Simulation summary

Q: What does DFT-r2SCAN give for a (1 0 1) slab of tetragonal barium scandium phosphide BaScP (P4/nmm) (7.8 Å thin film)?
A: The density of states within about 0.2 eV of the Fermi energy is 1.244 states/eV per atom.

Q: What does r²SCAN+SOC give for a (0 1 0) slab of monoclinic scandium titanium arsenide Sc5TiAs6 (C2/m) (5.7 Å thin film)?
A: The density of states within about 0.2 eV of the Fermi energy is 0.531 states/eV per atom.

Q: What does rev-vdW-DF2 give for a (1 1 0) slab of B2 ScPt (Pm-3m) (9.2 Å thin film)?
A: The density of states within about 0.2 eV of the Fermi energy is 0.471 states/eV per atom.

Task: estimate the r²SCAN+SOC result for a (0 1 0) slab of monoclinic BaPtAuBi2 intermetallic (P21/m) (9.8 Å thin film).
Answer: density of states within about 0.2 eV of the Fermi energy 0.427 states/eV per atom

Q: What does vdW-DF2 give for a (1 0 0) slab of tetragonal yttrium niobium silicide YNbSi (I4/mmm) (7.9 Å thin film)?
A: The density of states within about 0.2 eV of the Fermi energy is 1.156 states/eV per atom.

Task: estimate the DFT-PBEsol result for rhombohedral Ir3Zn2 intermetallic (R-3m).
Answer: density of states within about 0.2 eV of the Fermi energy 0.635 states/eV per atom, G_H 109.0 GPa, Young's modulus (Voigt–Reuss–Hill average) 287.2 GPa, elastic constant C11 465.4 GPa, elastic constant C12 167.6 GPa and elastic constant C13 159.6 GPa

Task: estimate the DFT-PBEsol result for a (0 0 1) slab of monoclinic Au6Cu5In intermetallic (P2/m) (19.9 Å thin film).
Answer: density of states within about 0.2 eV of the Fermi energy 0.324 states/eV per atom

Task: estimate the DFT-HSE06 result for a slab model of the (10-11) surface of La3Y2 intermetallic (~9 Å thick ({733} of the parent cubic lattice)).
Answer: density of states within about 0.2 eV of the Fermi energy 1.196 states/eV per atom

Q: What does SCAN+rVV10 give for a (0 0 1) slab of orthorhombic niobium molybdenum silicide NbMoSi (Pnma) (8.0 Å thin film)?
A: The density of states within about 0.2 eV of the Fermi energy is 0.702 states/eV per atom.

Task: estimate the BEEF-vdW result for the (110) surface of ScTe (P4/nmm) (14.1 Å film).
Answer: density of states within about 0.2 eV of the Fermi energy 0.661 states/eV per atom

Task: estimate the GAM result for the (100) surface of RhCu2In (I-4m2) (5.8 Å film).
Answer: density of states within about 0.2 eV of the Fermi energy 0.362 states/eV per atom

Q: What does DFT-HSE06 give for a slab model of the (010) surface of lanthanum palladium germanide La3Pd3Ge (approximately 9 Å thick, indexed in the ordered unit cell, with Sc on the outermost La sites)?
A: The density of states within about 0.2 eV of the Fermi energy is 0.585 states/eV per atom.